DFT results

MN15 predicts that Cs₃AuIBr (Imm2) has a calculated Eg of 4.63 eV.

HSE06 gives MgLa₂SnO₆ (R-3) a calculated Eg of 6.04 eV.